formula; space group; system; theory; result
Ca5Ag2Zn; I4/mcm; -; DFT (r2SCAN); ρλ product along the least favorable axis 23.9 ×10⁻¹⁶ Ω m²
MgPd2Sn2; Pmmn, No. 59; 119Sn Mössbauer parameters; DFT (r2SCAN); average Mössbauer isomer shift (IS) referenced to CaSnO3 or SnO2 1.85 mm/s
PbCH5SBr3; Pm, No. 6; -; DFT (r2SCAN); energy separation ΔE to the next valence band 1.07 eV
ScPt2Si; Cmcm, No. 63; -; DFT (r2SCAN); atomic volume 15.9 Å³/atom
VCu2; P6/mmm; -; DFT (r2SCAN); net magnetic moment μ 0.00 Bohr magnetons per atom
La8CoIr2; C2/m, No. 12; -; DFT (r2SCAN); density of states at the Fermi level 0.80 per eV per atom
BaPdAg2; Cmcm, No. 63; -; DFT (r2SCAN); density of states at the Fermi level 0.33 per eV per atom
LaSc2S4; Cmcm, No. 63; -; DFT (r2SCAN); bulk elastic modulus 84 GPa